rubidium chloride (110)/zinc aluminate (110) stack by r2SCAN+rVV10 => work of separation 0.570 J/m², shortest distance across 2.34 Å, interface dipole -1.65 eV
Pd3B (001)/rhodium (110) stack by r2SCAN+rVV10 => work of separation 3.62 J/m², shortest distance across 2.10 Å, contact potential 0.453 eV
Fm-3m Pt(111) on P63/mmc LaSeF(0001) by r2SCAN+rVV10 (remark: this method failed a lab check: work of separation) => work of separation 1.76 J/m²
hafnium carbide (100)/silver iodide (100) stack by r2SCAN+rVV10 (remark: this method failed a lab check: work of separation) => work of separation 0.732 J/m²